Simulation summary

ZrGeO<sub>4</sub> (I4<sub>1</sub>/amd, no. 141) by r2SCAN -> calculated band gap 5.1 eV
Fe2TaGa (Fm-3m), no spin by r2SCAN -> calculated band gap 0.4 eV
Ta<sub>4</sub>Os<sub>2</sub>B<sub>3</sub> (Cmcm, no. 63) by PBE -> calculated band gap 0.0 eV
NaLaRe2O6 (Pmn21) by r2SCAN -> calculated band gap 1.3 eV